{"compound": "bare Ru(0001)", "system": "inhibitor layer of aniline (bound by aniline → C6H6N* + ½ H2), 1.57 nm² cell", "method": "rev-vdW-DF2//r²SCAN+rVV10", "remark": "r2SCAN+rVV10 missed its lab check on layers' densities and losses", "full-layer coverage, until sites run out or further molecules gain over 2.0 eV less than the first [molecules per nm²]": 2.5}
{"compound": "CCCO_ads on rhodium (211)", "method": "optB88-vdW//rev-vdW-DF2", "remark": "the same calculation in rev-vdW-DF2 missed its lab check", "formation energy relative to CH4(g), H2O(g) and H2(g) [eV]": 3.84}
{"compound": "a free-standing (01-12) film of 8 cation layers cut from α (corundum, R-3c) Al2O3", "system": "indexed on a 4.8 × 4.8 × 13.0 Å cell, with 1 H2O taken up on each face per 24 Å² cell", "method": "PBEsol on r²SCAN+rVV10 geometries", "remark": "not checked against measurements", "energy with respect to the bulk α phase (corundum, R-3c) and gas-phase H2O at 0 K [meV per cation]": 144.7}
{"compound": "Al-Sc compound Al3Sc", "space_group": "Pm-3m, #221", "system": "freestanding 1.89-nm-thick (111)-oriented thin film, 8 atomic layers thick, top surface covered by an ordered oxygen overlayer at 3.5 atoms nm⁻², T = 300 K, current ∥ [10-1]", "method": "DFT (r2SCAN)", "remark": "not checked against measurements", "conductance per unit width in the ballistic limit [G₀/nm]": 7.88, "ballistic conductance normalised to cross-sectional area [×10¹⁵ S/m²]": 0.323, "ballistic conductance per unit area normalised by its bulk value": 0.566, "electrical conductivity normalized to the bulk value for the same constant relaxation time": 0.302, "ballistic conductance normalized to the clean-film value in the same crystallographic direction": 0.839}
{"compound": "a 5-atom Rh cluster on bare MgO(100)", "system": "lowest form found, unreacted with the surface", "method": "DFT-PBEsol", "remark": "the same calculation in r2SCAN+rVV10 missed its lab check", "binding energy per atom relative to isolated adatoms (positive = bound) [eV]": 2.24, "adatom detachment energy (one atom, final state an isolated adatom) [eV]": 3.71, "formation energy per atom relative to the bulk metal [eV]": 2.46, "binding energy per atom relative to free atoms (positive = bound) [eV]": 4.21, "reaction energy for dissociation into adsorbed fragments of 3 and 2 atoms [eV]": 4.52}
{"compound": "Al", "space_group": "Fm-3m, #225", "system": "cleavage fracture on (111) planes, interlayer spacing 2.30 Å at the cleavage plane", "method": "RPBE on rescaled r²SCAN geometries", "remark": "not checked against measurements", "work of cleavage into two relaxed (1×1) surfaces [J m⁻²]": 1.505, "unrelaxed cleavage energy (total for both faces) [J m⁻²]": 1.508, "σ_max of the rigid traction–separation curve (estimated at the r²SCAN peak position) [GPa]": 10.9}
{"compound": "α-quartz SiO2", "space_group": "P3221, #154", "system": "magnesium-vacancy pair (Mg_{Si}–V_{O}), charge-state-specific ground-state geometry", "method": "DFT (r2SCAN)", "remark": "not checked against measurements", "relaxation volume of the defect with charge -1, electron chemical potential at the VBM [Å³]": 16.2, "relaxation volume at charge -1, Fermi level at the bottom of the conduction band [Å³]": 1.3}
{"compound": "tetragonal (P42/nmc) HfO2 with Y on 6.25% of the cation sites, Si on 3.12% of the cation sites and compensating vacancies on 1.56% of the O sites", "system": "stress-free, one quasi-random Hf29Y2SiO63 cell", "method": "HSE06 on r²SCAN+rVV10 geometries", "remark": "not checked against measurements", "highest occupied state relative to that of the ferroelectric Pca2_1 phase (anion alignment) [eV]": -0.11, "CBO with respect to the polar Pca21 phase, aligned at the anions [eV]": 0.37}